InTl$_{2}$GaSe$_{4}$ (P2/m) by PET-OMat-S (machine-learned potential) => lowest q = 0 optical phonon frequency ν$_{opt}$ (minus sign if imaginary) 23.82 1/cm
Zr2GaBi (Amm2), +4.5% shear strain between [001] and [010] by PBE => density of electronic states g(E) within roughly 0.2 eV on either side of the Fermi level 0.360 states/eV per atom, mean Fermi speed 3.564 10⁵ m/s
fcc elemental potassium by PBE => density of electronic states g(E) within roughly 0.2 eV on either side of the Fermi level 0.768 states/eV per atom, mean Fermi speed 8.092 10⁵ m/s, structural energy difference ΔE relative to the bcc phase 0.70 meV/atom
dimagnesium plumbide (P$\bar{3}$m1) by r2SCAN => density of electronic states g(E) within roughly 0.2 eV on either side of the Fermi level 0.329 states/eV per atom
K$_{3}$Cl$_{2}$I (P$\bar{6}$m2) by MACE-MPA-0 (machine-learned potential) (remark: without LO-TO splitting) => highest-frequency Γ mode without LO–TO splitting 185 1/cm
ZrSe2 (I41/amd) by r2SCAN+D3(BJ) => mass per unit volume 5.257 g/cc, mean nearest-neighbor separation 2.659 angstrom, a 5.319 angstrom, c 11.13 angstrom, minimum Zr–neighbor distance d$_{min}$ 2.659 angstrom; vs lab value: ZrSe2 (hexagonal, P-3m1): density = 5.48 g/cm³
Sr3Nb2VO9 (P-3m1) by PBE+U => a 5.749 angstrom, c 7.064 angstrom
Ga$_{3}$AsSb$_{2}$ (I$\bar{4}$m2) by PBEsol => formation energy -0.16 eV per atom
PdNiGeSi (Pm), under 3 GPa by r2SCAN+rVV10 => density of electronic states g(E) within roughly 0.4 eV on either side of the Fermi level 0.264 states/eV per atom
BiSb$_{3}$S$_{6}$ (R3m) by LAK => electron effective mass m* 0.25 m₀
BaLiTeF (P4/nmm) by PET-MAD-S 1.6+D3(BJ) (machine-learned potential) => lowest q = 0 optical phonon frequency ν$_{opt}$ (minus sign if imaginary) 73.39 1/cm
HfNiGe2 (Pmc21) by PBE => volume per atom 16.6 A^3/atom